Computed values

Calculations on CH3OH(a) → CH3(a) + OH(a) on chlorine-precovered rhodium (211) at 5.6 Cl nm⁻² (A = 1.07 nm²) with rev-vdW-DF2 yield a breaking C-O bond distance at the TS of 1.95 Å, an imaginary frequency of the transition state (magnitude, rigid slab) of 508 cm-1, a q_Bader(ads) at the TS of -0.08 e and a zero-point energy correction to the forward activation energy of -0.11 eV.